ωB97M-V//ωB97X-D3(BJ) gives gas-phase GaH₃(CO) fragmenting into GaH₂(CO) and atomic hydrogen (remark: not checked against measurements) a ΔE_diss(0 K) of 3.26 eV.

ωB97M-V//ωB97X-D3(BJ) gives gas-phase GeHF₂Cl fragmenting into GeHF₂ and atomic chlorine (remark: not checked against measurements) a ΔE_diss(0 K) of 4.09 eV.

B2GP-PLYP-D3(BJ)//ωB97X-D3(BJ) predicts that the gas-phase dissociation InMe3(OH2) → InMe2(OH2) + CH3 (remark: not checked against measurements) has a ΔE_diss(0 K) of 2.73 eV.

CCSD(T)//ωB97X-D3(BJ) gives gas-phase HfH₃Cl fragmenting into HfH₂Cl and atomic hydrogen (remark: not checked against measurements) a ΔE_diss(0 K) of 3.34 eV.